Calculated properties

| compound | space group | system | method | remark | result |
|---|---|---|---|---|---|
| trigonal VCdCsCl<sub>6</sub> | P312 | - | LDA | - | largest spin moment on one atom 1.772 μB |
| MgTi2Ir2 | - | (101) film, about 11 Å thick (on the ordered crystal's own axes), with Co for the outermost Ir | optPBE-vdW | - | calculated band gap 0.00 eV |
| cubic ZnCoRhMn | F-43m | neutral Co<sub>Zn</sub> center, 32-atom supercell, elemental reference states | optPBE-vdW | doubtful: it includes the strain energy of another functional's geometry | defect formation energy 0.73 eV |
| CuAg<sub>2</sub>Mg | - | (110) slab, ~11 Å thick, outermost Ag replaced by Au | PBEsol | - | mean distance to the nearest neighbour 2.684 Å; height between the outermost atoms 9.244 Å; distance from a replaced site to the nearest atom of the rest of the film 2.664 Å |
| trigonal Ni<sub>3</sub>CoFe<sub>2</sub>(11-20) slab | P-3m1 | d<sub>slab</sub> = 6.2 Å | PBEsol | - | density of states within about 0.2 eV of the Fermi level 1.097 states/eV per atom; spin polarisation near the Fermi level -70.98 %; largest spin moment on one atom 2.973 μB |
| orthorhombic TiV<sub>2</sub>O<sub>5</sub> | Cmcm | - | HSE06 | - | volume 11.3 Å³/atom |
| monoclinic NbBiBa<sub>2</sub>O<sub>6</sub>(010) slab | C2/m | d<sub>slab</sub> = 12.0 Å | PBEsol | - | surface energy 0.57 J/m2 |
| tetragonal Bi<sub>2</sub>Ni<sub>2</sub>HfMg(110) slab | I-42d | d<sub>slab</sub> = 6.5 Å | HISS | - | calculated smallest direct gap 0.218 eV |
| trigonal CuNiCo<sub>4</sub>(11-20) slab | P3m1 | d<sub>slab</sub> = 7.4 Å | PBEsol | - | mean distance to the nearest neighbour 2.366 Å; distance between the film's outermost nuclei 6.142 Å; shortest distance between two atoms 2.322 Å |
| tetragonal CoLaGeN | P4/nmm | neutral O<sub>i</sub> center, 32-atom supercell, elemental reference states | r2SCAN | - | defect formation energy -2.21 eV |
| CaYAu2Ga4 | Amm2 | - | HSE06 | - | density of states within about 0.4 eV of the Fermi level 0.215 states/eV per atom |
| orthorhombic Ga<sub>5</sub>Co<sub>6</sub>Fe(010) slab | Cmmm | d<sub>slab</sub> = 18.1 Å | PBEsol | - | largest spin moment on one atom 2.810 μB |
| Bi2O2S | Pnnm | - | HSE06 | - | calculated band gap 1.60 eV |
| cubic CuNiYLa(110) slab | F-43m | d<sub>slab</sub> = 7.3 Å | HSE06 | - | calculated band gap 0.00 eV |
| monoclinic ZnNaRbS<sub>2</sub>(001) slab | C2/c | d<sub>slab</sub> = 10.6 Å | MS1 | doubtful: it includes the strain energy of another functional's geometry | surface energy 0.28 J/m2 |
| rhombohedral Pd<sub>6</sub>Sr<sub>2</sub>BSi | R-3m | La<sub>Sr</sub> center, 1/8 substitution | vdW-DF-C09 | - | density of states within about 0.4 eV of the Fermi level 0.419 states/eV per atom |
| tetragonal Cu<sub>3</sub>Ni | I4/mmm | - | HSE06 | - | density of states within about 0.4 eV of the Fermi level 0.284 states/eV per atom |
| orthorhombic Pt<sub>2</sub>LaSi<sub>2</sub> | Fmmm | - | PBEsol | - | lattice constant a 6.004 Å; lattice constant b 6.005 Å; lattice constant c 9.937 Å; density 10.85 g/cm³; mean distance to the nearest neighbour 2.610 Å; mean distance from La to its 16 nearest neighbours 3.254 Å |
| PtAgCu2 | I4/mmm | (100) surface, 4.0 Å film | r2SCAN | - | density of states within about 0.2 eV of the Fermi level 0.378 states/eV per atom |
| tetragonal Pt<sub>2</sub>Ti<sub>2</sub>Mg(100) slab | P4/mbm | d<sub>slab</sub> = 7.5 Å | PBEsol | - | density of states within about 0.2 eV of the Fermi level 1.430 states/eV per atom |
| tetragonal Cu<sub>4</sub>AgLa<sub>2</sub>Ge<sub>3</sub> | P-4m2 | neutral V<sub>La</sub> center, simulation box of 30 atoms | HSE06 | - | density of states within about 0.4 eV of the Fermi level 0.304 states/eV per atom |
| orthorhombic Al<sub>5</sub>Pd<sub>6</sub>(001) slab | Immm | d<sub>slab</sub> = 19.3 Å | HSE06 | - | density of states within about 0.2 eV of the Fermi level 0.311 states/eV per atom |
| rhombohedral Ca<sub>2</sub>KO<sub>6</sub>I | R3 | neutral Ca<sub>I</sub> center, 40-atom supercell, elemental reference states | PBEsol | - | defect formation energy 3.33 eV |
| tetragonal Ni<sub>7</sub>Pt<sub>3</sub>Fe<sub>4</sub> | P4/mmm | - | MVS | - | density of states within about 0.4 eV of the Fermi level 0.928 states/eV per atom; spin polarisation near the Fermi level -66.17 %; largest spin moment on one atom 2.995 μB |
| hexagonal Al<sub>3</sub>Cu<sub>2</sub>Sc | P6/mmm | - | LDA | - | density of states within about 0.4 eV of the Fermi level 0.317 states/eV per atom |
| V2O5 | Cc | - | r2SCAN | - | lattice constant a 7.334 Å; lattice constant b 7.412 Å; lattice constant c 8.891 Å |
| RuRh3 | - | (100) film, about 8 Å thick | HSE06 | - | calculated band gap 0.00 eV |
| trigonal Sn<sub>2</sub>InPd<sub>2</sub>Au(10-10) slab | P-3m1 | d<sub>slab</sub> = 15.9 Å | optPBE-vdW | - | density of states within about 0.2 eV of the Fermi level 0.481 states/eV per atom |
| monoclinic CrVNbWC<sub>3</sub> | Pm | - | HSE06 | - | calculated band gap 0.00 eV |
| Cu3Au-type Pt<sub>3</sub>Zr(111) slab | - | d<sub>slab</sub> = 6.9 Å | r2SCAN | - | work function 5.02 eV |
| trigonal Zn<sub>2</sub>HgSSe<sub>2</sub> | P3m1 | Ga<sub>Hg</sub> center, 1/4 substitution | TPSS | - | calculated widest gap near the Fermi level 0.472 eV; calculated gap between filled and empty levels 0.000 eV |
| cubic IrRuMnGe | F-43m | neutral Mn<sub>Ru</sub> center, simulation box of 32 atoms | PBEsol+DMFT | - | largest lasting moment of a d shell in the paramagnet 3.598 μB; largest instantaneous moment of a d shell 3.752 μB |